Calculated properties

Q: What does r²SCAN+rVV10 give for the reaction Ru(chd)(CO)3 → Ru(chd)(CO)2* + CO (Ru(chd)(CO)3 = tricarbonyl(1,3-cyclohexadiene)ruthenium) on NH2/NH-terminated amorphous Si3N4 (4.3 NH2/nm², 4.3 NH/nm²) (slab cell with a surface area of 1.16 nm²) (remark: one patch of a glass that a learned potential made; the slab has a lower form)?
A: The d_TS(Ru–N) of the bond formed in the reaction is 2.78 Å, the d_TS(Ru–C) of the bond cleaved in the reaction is 2.69 Å, the lower limit on the imaginary-mode wavenumber at the TS is 114 cm⁻¹ and the ZPE correction to the transition-state energy, relative to the separated reactants is -0.04 eV.